Compound; Space group; System; Theory; Remark; Result
diamond cubic Si; Fd-3m; interstitial Re, charge 0, spin 1/2, about D2 symmetry, nucleus: Si with 4 Si at 2.35 to 2.39 Å and 1 Re at 2.72 Å, 2.72 Å from the atom with the most spin, mean of 2 alike, the higher in axial coupling's size of 2 such; HSE06; "rough, as it's sensitive to the k-mesh; the isotropic part lacks core polarization"; "isotropic part of the ²⁹Si hyperfine tensor 21.7 MHz; ²⁹Si anisotropic HFCC A_aniso (A∥ = A_iso + 2A_aniso) -0.94 MHz"
an O vacancy near the interface of nitrided SiO2 on the polar faces of 4H-SiC; -; 5.6 Å into the amorphous SiO2 from interface 1, the Si face, (0001), of 4H-SiC against nitrided SiO2, total charge +1, reaction: Si-H-Si → Si-Si + H on a nearby anion; r2SCAN + harmonic transition-state theory; "one path at one site in one model; only H's modes are counted; no tunnelling; not checked against measurements"; "forward kinetic isotope effect, kH/kD, at 125 °C 1.7; forward kinetic isotope effect, kH/kD, at 400 °C 1.5; deuterium kinetic isotope effect (kH/kD) for the backward reaction at 125 °C 2.3; deuterium kinetic isotope effect (kH/kD) for the backward reaction at 400 °C 1.7"
intermediate in the gas-phase exchange of ligands between Pt(CH2CHCH2)2 and Si2H6 to give PtH(CH2CHCH2) and CH2CHCH2SiH2SiH3; -; singlet, Pt–C not yet broken, Pt–H already formed, no other reacting bond present; ωB97X-D3(BJ); -; "Pt-C internuclear distance for the bond broken in going from reactants to products 2.17 Å; Mayer bond order of the Pt–C bond broken in the reaction 1.52; Si-H internuclear distance for the bond broken in going from reactants to products 2.49 Å; Mayer bond order of the Si–H bond broken in the reaction 0.13; platinum–hydrogen distance for the bond that the reaction forms 1.58 Å; Mayer bond order of the new Pt–H bond made by the reaction 0.79"
tetragonal hafnium oxide; -; Ag dopant on a Hf site; DD-RSH-CAM; -; "d_min(Ag–O), q = +1 1.91 Å; Δr(Ag) from the lattice site, q = +1 0.26 Å; d_min(Ag–O), q = -2 2.10 Å; Δr(Ag) from the lattice site, q = -2 0.16 Å; d_min(Ag–O), q = -3 2.39 Å; Δr(Ag) from the lattice site, q = -3 0.00 Å"